First-principles data

We ran r2SCAN on a neutral magnesium vacancy in MgSn2Y (space group No. 121) (relative to the pure elements, supercell of 32 atoms) and found that its defect formation energy is 1.3 eV.

We ran MS0 on Mg2Cd4SeS4Te (space group Cm) (remark: doubtful: it includes the strain energy of another functional's geometry) and found that its excess enthalpy over a mechanical mixture of Cm Mg2Cd4Se5Te and Cm Mg2Cd4S5Te is 1.668 meV atom⁻¹.

We ran vdW-DF3-opt2 on a (100)-oriented surface of CaSi2Zn2 (space group No. 139) (t_film = 8.3 Å) (remark: doubtful: it includes the strain energy of another functional's geometry) and found that its surface energy γ is 1.0 J m-2.

We ran r2SCAN on a (010)-oriented surface of As4Ba2In2Sr (space group No. 12) (t_film = 6.5 Å) and found that its surface energy γ is 0.6 J m-2.